Compound; Symmetry; Method; Remark; Result
InN₃Sc₂; Immm; MACE-MPA-0 (machine-learned potential); -; "arithmetic mean of the Voigt and Reuss shear moduli 120.4 GPa; VRH Young's modulus 293.1 GPa"
Al₂Ga₃InN₆; Pm; SevenNet-l3i5 (machine-learned potential); -; "arithmetic mean of the Voigt and Reuss shear moduli 84.71 GPa; VRH Young's modulus 216.6 GPa; Hill-averaged Poisson ratio 0.279; Vickers hardness predicted by an empirical model 12.79 GPa; longitudinal sound speed in the polycrystalline material 7.208 km s⁻¹; isotropic aggregate VS 3.993 km s⁻¹"
Cu2CoPtAl4; Cmmm; MACE-MPA-0 (machine-learned potential); doubtful: it relaxed to a cell whose proportions differ from the given one's by over 8%; "arithmetic mean of the Voigt and Reuss shear moduli 47.82 GPa; VRH Young's modulus 130.2 GPa; Hill-averaged Poisson ratio 0.361; longitudinal sound speed in the polycrystalline material 5.314 km s⁻¹; isotropic aggregate VS 2.480 km s⁻¹; Debye characteristic temperature from elastic data 353.0 K"
MgSnAs2; R3m; SevenNet-0 (machine-learned potential); -; "arithmetic mean of the Voigt and Reuss shear moduli 12.74 GPa; VRH Young's modulus 34.50 GPa; second-order elastic constant C11 63.85 GPa; second-order elastic constant C12 35.76 GPa; second-order elastic constant C13 23.91 GPa; second-order elastic constant C33 61.98 GPa"